r²SCAN with HSE06 band edges predicts that Si replacing B (Si_B) in huntite-type holmium aluminum borate (Wyckoff 9e, fractional coordinates (0.44, 0, 0.5), defect formation energy minimized over allowed chemical potentials) (remark: further charges may be stable) has a defect formation energy of the +1 charge state for E_F at the valence band edge of -2.43 eV, a defect formation energy of the 0 charge state for E_F at the valence band edge of 3.50 eV and a defect formation energy of the -1 charge state for E_F at the valence band edge of 8.33 eV.
r²SCAN predicts that the (101) surface plane of BaMn2P2 (space group I4/mmm) (terminated by a half layer of Ba over Mn) has a Ba surface-atom displacement along the outward normal, referenced to the slab center of -0.41 Å.
r²SCAN gives the (001) surface plane of LaO12Y7 (space group C2/c) (terminated by Y4O6 over O, from the bulk band edges) an ionization energy of 5.12 eV.
PBE0 gives interstitial O in hexagonal La2O3 (space group P-3m1) a charge-state transition level (0/-2) referenced to the VBM of 2.67 eV.
DD-RSH-CAM gives N replacing O (N_O) in Ba2GaInO5 (space group Imma) (4c (0.25, 0.25, 0.25)) a charge-state transition level (0/-1) referenced to the VBM of 2.36 eV and a charge-state transition level (0/-1) under the CBM of 1.77 eV.
r²SCAN gives ilmenite-type ZnTiO3 (space group R-3) a formation energy per atom of -2.65 eV atom⁻¹. Experiment gives it a formation enthalpy of -309.1 kcal/mol (298 K).
r²SCAN with HSE06 band edges gives interstitial H (H_i) in GeI6K2O18 (space group R-3) (host decomposition products as atomic reservoirs) a defect formation energy of the +1 charge state for E_F at the valence band edge of -1.26 eV, a defect formation energy of the 0 charge state for E_F at the valence band edge of 1.69 eV and a defect formation energy of the -1 charge state for E_F at the valence band edge of 4.32 eV.
r²SCAN+rVV10 gives the (110) surface of BaS (space group Pm-3m) (ending in BaS over BaS) a S surface-atom displacement along the outward normal, referenced to the slab center of -0.03 Å and a Ba surface-atom displacement along the outward normal, referenced to the slab center of -0.07 Å.
r²SCAN+rVV10 gives a neutral vacancy on the Sn sublattice (V_Sn) in Pb3SnTe4 (space group P4/mmm) (Sn-rich) a formation energy of the unrelaxed defect of 0.80 eV and a ΔM_net of 0.0 Bohr magnetons.
HSE06 predicts that the (010) surface plane of calcium pyrotantalate (space group C2/m) (terminated by Ca over 2 O, from the bulk band edges) has an E_vac − E_CBM of 0.73 eV.
HSE06 gives the (100) surface plane of RhSSn (space group P2_1/c) (terminated by S over Rh, from the bulk band edges) an E_vac − E_CBM of 4.87 eV.
r²SCAN gives the (10-10) surface plane of CuErGe (space group P6_3mc) (terminated by a half layer of Er over CuGe) a surface energy γ of 1.86 J/m2.
r²SCAN+rVV10 gives the (210) surface plane of AlBaGaTe4 (space group P4/nbm) (terminated by BaTe (out of BaGaAlTe2) over Te, GaAlTe (out of BaGaAlTe2) and Te) a Ba surface-atom displacement along the outward normal, referenced to the slab center of -0.57 Å and a Te surface-atom displacement along the outward normal, referenced to the slab center of 0.02 Å.
r²SCAN+rVV10 predicts that the (20-1) surface plane of PdS3Si (space group C2/m) (terminated by S over Pd) has a S surface-atom displacement along the outward normal, referenced to the slab center of 0.02 Å.
CCSD(T) embedded in RPA+ predicts that Fe migration by the interstitial mechanism in MoS2 (bulk 2H, charge 0, unpaired electrons: 2) (remark: By the program's test, r2SCAN's top is a crossing of two electronic states, and not a smooth saddle; In r2SCAN, at the highest saddle, 1.0 electrons are in levels that lie above the host's conduction edge or under 0.15 eV below it, so they may be the host's, and the defect may not hold this charge there; In earlier runs, with structures that HSE06 relaxed itself, its barrier was 0.41 eV, so r2SCAN's may not suit this or the later methods; HSE06's gap at that k-point is only 0.38 eV in one structure, and the RPA is unsure at small gaps; The program warned of gap_may_close; The region's orbitals weren't clearly set apart from the rest in both structures, so the two regions may not be alike; It changes RPA+ by unusually much, and no larger region or basis confirmed that; The program warned of embedding_open_shell_cut and gap_may_close; this method missed its lab check) has a migration energy within the (0 0 1) plane of 0.74 eV.
HSE06 predicts that the (0001) surface of SmSI (space group R-3m) (ending in I over Sm, from the bulk band edges) (remark: 4f levels left out) has an ionization energy of 6.70 eV.
HSE06 gives C replacing N (C_N) in Al7BN8 (space group Cm) (2a site at (0.42, 0, 0.67)) a charge-state transition level (0/-1) referenced to the VBM of 1.86 eV and a charge-state transition level (0/-1) under the CBM of 3.20 eV.
r²SCAN predicts that the (001) surface plane of In2PbS4 (space group Pnma) (terminated by S over PbS) has a S surface-atom displacement along the outward normal, referenced to the slab center of 0.04 Å.
r²SCAN gives the (01-1) surface plane of Cu6La4MnS10 (space group P-1) (terminated by Cu over S, from the bulk band edges) an E_vac − E_CBM of 3.04 eV.
PBE0 predicts that Sc on Hf's site next to Sc on Hf's site in monoclinic HfO2 (space group P21/c) (remark: the host may rearrange around Sc_Hf–Sc_Hf(+2); the host may rearrange around Sc_Hf(+1)) has a complex binding energy (Sc_Hf^{+1} + Sc_Hf^{+1} ⇌ (Sc_Hf-Sc_Hf)^{+2}, > 0 is attractive) of 1.36 eV.
r²SCAN gives Sn(SeO3)2 (space group P21/c) a mean atomic volume of 15.0 A^3/atom.
r²SCAN with HSE06 band edges gives a vacancy on the Se sublattice (V_Se) in CuSe7SiTb3 (space group P6_3) (6c (0.1, 0.58, 0.74)) (remark: further charges may be stable; 4f levels left out) a charge-state transition level (+2/0) referenced to the VBM of 0.89 eV and a charge-state transition level (+2/0) under the CBM of 1.47 eV.
r²SCAN with HSE06 band edges predicts that F replacing Se (F_Se) in HgRh2Se4 (space group Fd-3m) (at the defect's most favorable μ limit) has a defect formation energy of the +1 charge state for E_F at the valence band edge of 0.42 eV, a defect formation energy of the 0 charge state for E_F at the valence band edge of 1.36 eV and a defect formation energy of the -1 charge state for E_F at the valence band edge of 2.44 eV.
r²SCAN+rVV10 gives the (010) surface of AgAlTeSe (space group Cc) (ending in AlSe over AgTe) an Al surface-atom displacement along the outward normal, referenced to the slab center of -0.66 Å and a Se surface-atom displacement along the outward normal, referenced to the slab center of 0.37 Å.
HSE06 gives the As-vacancy pair (As_Si–V_Si) in zincblende GeSi (chemically ordered alloy) (remark: As_Si–v_Si(0) can rearrange into a lower defect) a complex binding energy (As_Si^{+1} + V_Si^{-1} ⇌ (As_Si-V_Si)^{0}, > 0 is attractive) of 0.40 eV.
r²SCAN with HSE06 band edges gives interstitial H (H_i) in CdCu2SSe3Sn (space group Cm) a charge-state transition level (+1/0) referenced to the VBM of 0.73 eV and a charge-state transition level (+1/0) under the CBM of 0.01 eV.
PBE0 predicts that the vacancy-vacancy pair (V_O–V_O) in hafnon (hafnium silicate) has a complex binding energy (V_O^{+2} + V_O^{+2} ⇌ (V_O-V_O)^{+4}, > 0 is attractive) of 0.92 eV, a complex binding energy (V_O^{0} + V_O^{+2} ⇌ (V_O-V_O)^{+2}, > 0 is attractive) of 0.98 eV, a complex binding energy (V_O^{0} + V_O^{+1} ⇌ (V_O-V_O)^{+1}, > 0 is attractive) of 1.22 eV, a complex binding energy (V_O^{0} + V_O^{0} ⇌ (V_O-V_O)^{0}, > 0 is attractive) of 0.17 eV, a complex binding energy (V_O^{-2} + V_O^{0} ⇌ (V_O-V_O)^{-2}, > 0 is attractive) of 0.62 eV and a complex binding energy (V_O^{-2} + V_O^{-1} ⇌ (V_O-V_O)^{-3}, > 0 is attractive) of 0.43 eV.
r²SCAN predicts that the (110) surface plane of Cu2Sc (space group I4/mmm) (terminated by Cu2Sc over Cu2Sc) has a surface energy γ of 1.41 J/m2.
r²SCAN predicts that a random alloy of Lu0.25Gd0.75TaO4 (space group P2/c) has a mean nearest-neighbour Lu–O distance of 2.35 Å and a mean nearest-neighbour Gd–O distance of 2.40 Å.
r²SCAN+rVV10 with HSE06 band edges predicts that N replacing Se (N_Se) in Cd2SSe2Zn (space group Cmc2_1) (at the defect's most favorable μ limit) (remark: further charges may be stable) has a defect formation energy of the +1 charge state for E_F at the valence band edge of 4.20 eV, a defect formation energy of the 0 charge state for E_F at the valence band edge of 3.42 eV and a defect formation energy of the -1 charge state for E_F at the valence band edge of 3.69 eV.
r²SCAN gives the (10-1) surface plane of double perovskite GdO6SbSr2 (terminated by O over O and O, from the bulk band edges) an E_vac − E_CBM of 1.50 eV.
r²SCAN gives AsCuF7 (space group Imma) a ΔE_hull of 0.0 meV per atom, a cohesive energy per atom of 3.56 eV atom⁻¹ and a crystallographic density D_x of 3.58 g cm⁻³.